Simulation summary

harmonic transition-state theory on RPBE//rev-vdW-DF2 run on reaction Mo((CH3)3CN)Cl2* → Mo((CH3)3CN)Cl* + Cl* on Mo(110) (remark: no saddle, as the path falls straight to the products) finished: log10 of the site-normalized backward rate constant in s⁻¹ at unit coverages, 300 °C = 6.3
RPBE//r²SCAN+rVV10 run on α-cristobalite SiO2(101) with 4.9 single silanols per nm², etch step (*O)3Si(CH3) + H2O(g) → (*O)2Si(CH3)(OH) + *OH (H2O breaking the Si-O back bond), 1.63 nm² cell (remark: r2SCAN+rVV10 missed its lab check on barriers) finished: Ea (from the adsorbed state) = 2.27 eV